Calculated properties

With HSE06, we obtain for rhombohedral Ag₄CdN₂ [R3̄m] a D(E) averaged from about 0.2 eV below to about 0.2 eV above EF of 0.131 states/eV per atom. With optB88-vdW, we obtain for orthorhombic ordered ZnS₀.₄Te₀.₆ [Imm2] (remark: doubtful: it includes the strain energy of another functional's geometry) an enthalpy of formation of -0.6 eV per atom. With LDA, we obtain for orthorhombic ordered Zn₀.₂₅Cd₀.₇₅Se₀.₂₅Te₀.₇₅ [Pmm2] (remark: without LO-TO splitting) a maximum zone-center phonon frequency (no LO-TO splitting) of 192 cm-1. With HSE06, we obtain for orthorhombic ordered Ga₀.₈Al₀.₂P [Imm2] (constrained to the Ga₄AlAs₅ lattice) a calculated minimum direct energy gap of 2.005 eV. Calculations on monoclinic HgIn₂Se₂Te₂ [C2] with rMGGAC yield a calculated energy band gap of 1.6 eV. With r²SCAN+rVV10, we obtain for monoclinic ordered GaP₀.₅As₀.₅ [Cm] an enthalpy of formation of -0.5 eV per atom. Calculations on cubic MgTiAuPt [F4̄3m] with PBEsol (remark: without LO-TO splitting) yield a maximum zone-center phonon frequency (no LO-TO splitting) of 285 cm-1. Calculations on InGaAlBAsN3 [P1] with r2SCAN yield a transverse elastic wave velocity in the polycrystal of 3.813 km/s and a Debye temperature ΘD from the average sound velocity of 542.8 K. Calculations on monoclinic Pb₆STe₅ [C2/m] with HSE06 (remark: doubtful) yield a me* of 0.14 mₑ. Calculations on monoclinic CuAgGa₂Br₈ [C2] with PBEsol yield a V/N of 31 Å^3/atom. With PBEsol, we obtain for TiNbMoSi5 [P4/mmm] a calculated energy band gap of 0.0 eV. Calculations on orthorhombic TaNi₂ [Cmmm] (constrained to the TaRh₂ lattice) with PBEsol (remark: without LO-TO splitting) yield a maximum zone-center phonon frequency (no LO-TO splitting) of 153 cm-1. With optB88-vdW, we obtain for tetragonal LaRhGa₆ [P4/mmm] a V/N of 20 Å^3/atom. With optPBE-vdW, we obtain for monoclinic Mg₄AsPN₆ [Cm] an enthalpy of formation of -0.8 eV per atom. With HSE06, we obtain for orthorhombic ordered AlP₀.₇₅As₀.₂₅ [Amm2] (under biaxial strain of -3% in the (010) plane) a calculated energy band gap of 1.6 eV. With rev-vdW-DF2, we obtain for orthorhombic sodium hydrogen selenide [Amm2] a volumetric mass density of 2.743 g cm⁻³, a nearest-neighbor distance averaged over all atoms of 1.995 angstrom, an a-axis lattice constant of 4.168 angstrom, a unit-cell edge length b of 4.308 angstrom, a lattice constant c of 6.945 angstrom and a mean bond length between the Na site and its 14 nearest neighbours of 3.350 angstrom.